Computed values

## single gas-phase pair of neutral C and Tl atoms, lowest electronic state found, relative to the separated-atom limit
scalar-relativistic LDA results
remark: not checked against measurements
potential energy of interaction with the atoms 0.2 Å apart: 7670.5 eV
potential energy of interaction with the atoms 0.25 Å apart: 4760.1 eV
potential energy of interaction with the atoms 0.3 Å apart: 3120.2 eV
potential energy of interaction with the atoms 0.35 Å apart: 2109.7 eV
potential energy of interaction with the atoms 0.4 Å apart: 1475.7 eV
potential energy of interaction with the atoms 0.45 Å apart: 1065.2 eV

## β-Si3N4(0001) with 6.0 NH2/nm² and 6.0 NH/nm², band of the rock of CH3 bonded to C (the 2nd highest in wavenumber of 3 such; 2 modes per cell) at the reacting site after the step N-H* + Hf(NEtMe)4 → N-Hf(NEtMe)3* + HNEtMe, 1.5 nm² surface cell
r²SCAN+rVV10 results
remark: not checked against measurements; the product may have lower forms
IIR per cell (E ⊥ surface): 1.5 km/mol

## gas-phase dissociative electron attachment e⁻ + InBr3(py) → InBr2(py)⁻ (as loosely held pieces) + Br, py: pyridine
ωB97M-V//ωB97X-D3(BJ) results
remark: not checked against measurements
Eth (thermochemical, 0 K): 0.72 eV

## overlayer of CHC on Si-terminated NbSi2(10-12), supercell area of 1.53 nm²
rev-vdW-DF2 results
remark: the surface itself rearranges
work function of the adsorbate-covered surface at 6.5 per nm²: 4.29 eV
average net Bader charge on each adsorbate at 6.5 nm^-2: -2.26 e
work function of the adsorbate-covered surface at 7.8 per nm²: 4.04 eV
average net Bader charge on each adsorbate at 7.8 nm^-2: -2.05 e
work function of the adsorbate-covered surface at 9.1 per nm²: 3.83 eV
average net Bader charge on each adsorbate at 9.1 nm^-2: -1.98 e

## gaseous SnH2(OH)⁻, singlet, anion of: dihydrido(hydroxo)tin
ωB97X-D3(BJ) results
net Hirshfeld charge on the Sn atom: -0.19 e
Hirshfeld charge per terminal H on the central Sn atom: -0.21 e
q_Hirshfeld(OH): -0.39 e

## SiO2 on Si(110), O atom (bonded to 2 Si at 1.62 to 1.63 Å with an angle of 146°; 5.5 Å into the amorphous SiO2 from the interface) in a stack
HSE06 ΔSCF results
remark: atoms' shifts narrowly missed their lab check; one small model of the interface
oxygen 1s binding energy minus its average over the interior of the amorphous SiO2 layer: 0.14 eV

## polar orthorhombic (Pca21) ZrO2 with Y on 6.25% of the cation sites, compensating vacancies on 1.56% of the O sites and uncompensated vacancies on 1.56% of the O sites, stress-free, one quasi-random Zr30Y2O62 cell, single domain, axis 1 the long one and 3 along the polarization as counted from fluorite
LDA results
remark: not checked against measurements
elastic stiffness coefficient c11 (Voigt notation): 367 GPa
elastic stiffness coefficient c22 (Voigt notation): 374 GPa
elastic stiffness coefficient c33 (Voigt notation): 361 GPa
elastic stiffness coefficient c23 (Voigt notation): 132 GPa
elastic stiffness coefficient c13 (Voigt notation): 131 GPa
elastic stiffness coefficient c12 (Voigt notation): 160 GPa

## Zn-doped polar orthorhombic ZrO2 (Pca2₁) with Zn on 6.25% of cation sites and charge-compensating vacancies on 3.12% of O sites, no applied stress, one quasirandom Zr30Zn2O62 supercell, single-domain homogeneous reversal by way of the T phase (P4_2/nmc)
r2SCAN results
remark: not checked against measurements
ferroelectric switching energy barrier: 14.4 meV per formula unit
relative energy of the reversed state (initial state = 0, dopants not redistributed): 1.1 meV per formula unit
spontaneous polarisation along c, taken as half the switched charge: 42.8 μC/cm²

## YSi (Cmcm, orthorhombic), Si-rich by 0.2 at.%
PBEsol + dilute-defect thermodynamics results
remark: the same calculation in r2SCAN missed its lab check on diffusion in compounds; a lower path may exist
apparent activation energy of b-axis diffusion at 300 °C, Si vacancy mechanism, formation plus migration: 7.92 eV
apparent activation energy of b-axis diffusion at 300 °C, Y vacancy mechanism, formation plus migration: 3.67 eV
Q_eff ∥ b (300 °C, Si antisite-vacancy pair, formation + migration): 2.38 eV
Q_eff ∥ b (300 °C, Y antisite-vacancy pair, formation + migration): 13.37 eV
Q_eff for b-axis diffusion via divacancies at 300 °C, E_f + Em: 5.65 eV
sum of effective formation and migration energies for Si interstitial diffusion along b at 300 °C: 2.92 eV

## Y-Ta co-doped m-Hf0.5Zr0.5O2 (P21/c), 6.25 cat% Y and 6.25 cat% Ta, lattice-matched to the polar phase's (001) plane under 0% biaxial strain, own minimum-energy orientation, cation disorder from a single Hf14Zr14Y2Ta2O64 SQS
r²SCAN+rVV10 results
effective coordination of Y atoms: 6.7
mean bond length of yttrium atoms: 2.247 Å
effective coordination of Hf atoms: 6.7
mean bond length of hafnium atoms: 2.127 Å
effective coordination of Zr atoms: 6.7
mean bond length of zirconium atoms: 2.140 Å

## amorphous oxide of In and Zn in the atomic ratio 2:1, O atom (bonded to 2 In and 2 Zn; 2.95 Å from the defect) at interstitial H (charge -1; as H on metal; nearest metals Zn at 1.7 Å, In at 1.8 Å, Zn at 3.0 Å, In at 3.2 Å and In at 3.3 Å)
r2SCAN results
remark: such values missed their lab check; a learned potential made the glass; usually not the lowest form at this charge; the sign means little, as η is near 1
¹⁷O quadrupole coupling C_Q (eQV_zz/h): -1.67 MHz
quadrupolar asymmetry: 0.95

## the gas-phase dissociation Ir(CO)2(NO)⁺ → Ir(CO)2⁺ + NO
ωB97M-V//ωB97X-D3(BJ) results
remark: not checked against measurements; unsure, as CCSD(T) disagrees; a ground state's spin is unsure
fragmentation energy at 0 K: 1.80 eV

## clean surface of Al2O3 in the amorphous phase, surface Al atom (bonded to 3 O, and to Cl of the adsorbate; 0.2 Å below the adsorbate-free surface's top heavy atom) beside intact adsorbed HfCl4, 0.90 nm⁻² coverage
r²SCAN+rVV10 results
remark: one small patch, and a learned potential made the glass; at best metastable, as a reacted form is lower
d_min(Al–O): 1.68 Å
Al-O bond length (max): 1.78 Å
surface–adsorbate Al–Cl bond length: 2.25 Å

## reduced-density amorphous InGaZnO4 (ρ = 5.24 g cm⁻³), O atom (bonded to 1 In, 1 Ga and 2 Zn; 2.36 Å from the defect) at an O vacancy (charge 0; the missing O was bonded to 2 Ga and 1 Zn; nearest metals Ga at 1.5 Å, Ga at 1.6 Å, Zn at 1.9 Å, Zn at 3.1 Å and Ga at 3.7 Å)
HSE06 on r²SCAN geometries results
remark: such values missed their lab check; a learned potential made the glass
¹⁷O quadrupole coupling C_Q (eQV_zz/h): 3.39 MHz

## aqueous cleavage of the B-O bond of B(OH)2-OSi(OH)3 (a cluster model of borosilicate glass) by acetic acid, plus 3 explicit H2O, etchant conc. 1 M, proceeding associatively
ωB97M-V/SMD//B3LYP-D4 results
remark: this method missed its lab check; the change with temperature is unreliable
largest free energy barrier at 80 °C measured from the reactants or any preceding minimum: 72.5 kJ mol⁻¹
per-bond log10 TST rate (rate in s⁻¹) for 1 M etchant at T = 80 °C: 2.1

## AlH(CH3)Cl* → Al(CH3)Cl* + H* on Al/Ni-terminated NiAl(110)
rev-vdW-DF2 results
remark: this method puts whole depositions too far uphill
ΔEr (each adsorbed species calculated separately): -0.09 eV

## SiHCl* dissociation to SiH* + Cl* at the (111) surface of nickel
RPBE//rev-vdW-DF2 results
ETS − EIS, with the adsorbed reactant as initial state: 0.19 eV

## amorphous oxide of In and Zn in the atomic ratio 1:2, O atom (bonded to 1 In and 3 Zn at 1.97 to 2.12 Å), quenched, defect-free, sample ID 1
HSE06 on r²SCAN geometries results
remark: such values missed their lab check; a learned potential made the glass
¹⁷O quadrupole coupling C_Q (eQV_zz/h): -2.00 MHz

## bare W(110) surface, reaction Mo(MeCp)(CO)2(NO) → Mo(MeCp)(CO)(NO)* + CO* (Mo(MeCp)(CO)2(NO) = dicarbonyl(methylcyclopentadienyl)(nitrosyl)molybdenum) at a full inhibitor layer of butanethiol (bound by BuSH → C4H9* + S* + ½ H2; 2.7 per nm²), surface cell area 1.48 nm²
optB88-vdW//r²SCAN+rVV10 results
remark: not checked against measurements; other bonds change too; the inhibitors move aside, over an unknown barrier
ΔE_rxn (separated reactants → adsorbed products): -5.98 eV

## H/Si(100)-(2×1) (1 H per dimer atom, then H → F at 1.7 nm⁻²), recoil ejection of F from the surface, topmost F, bonded to 1 surface Si atom, initial velocity along the outward normal, 1.18 nm² supercell, T = 0 K
r2SCAN results
remark: Bader's method divides the host's own bonds unreliably
average net atomic charge (Bader) per Si atom bonded to it before the recoil is applied: 0.77 e

## NaCl-type ScP, relaxed using the r2SCAN functional
PBEsol + Boltzmann transport with a constant relaxation time results
remark: the same calculation in r2SCAN missed its lab check on Hall coefficients for a constant mean free path; the mean Hall coefficient's sign depends on the scattering that is assumed
normal Hall coefficient at 295 K (low field, negative for n-type conduction): -2.67 ×10⁻¹⁰ m³/C

## the transition state of the gas-phase reaction MoF6 + C6H5OH → Mo(OC6H5)F5 + HF, singlet path; second reactant: a molecular model of a phenolic hydroxyl; surface modeled: an oxidised carbon mask, or a resist
ωB97X-D3(BJ) results
r(H–F) for the bond being formed: 1.08 Å
Mayer bond index for the forming H-F bond: 0.60

## polar orthorhombic (Pca21) ZrO2 with La on 6.25% of the cation sites and Ta on 6.25% of the cation sites, no applied stress, random alloy modelled by one Zr28La2Ta2O64 SQS, single-domain, axis convention: 1 the longest axis, 3 parallel to P on the fluorite-referenced branch
PBEsol results
remark: not checked against measurements
elastic stiffness coefficient c11 (Voigt notation): 335 GPa
elastic stiffness coefficient c22 (Voigt notation): 364 GPa
elastic stiffness coefficient c33 (Voigt notation): 344 GPa
elastic stiffness coefficient c23 (Voigt notation): 127 GPa
elastic stiffness coefficient c13 (Voigt notation): 107 GPa
elastic stiffness coefficient c12 (Voigt notation): 139 GPa

## Y-doped tetragonal (P42/nmc) Hf0.5Zr0.5O2 with Y on 18.8% of cation sites and compensating vacancies on 4.69% of O sites, no applied stress, one SQS realization with cell contents Hf13Zr13Y6O61
r²SCAN+rVV10 results
remark: the tetragonal cell is distorted, and is tetragonal only on average; nearer to cubic than to tetragonal
average Born effective charge of Y: 3.95 e
average Born effective charge of Hf: 5.23 e
average Born effective charge of Zr: 5.33 e
average Born effective charge of O: -2.64 e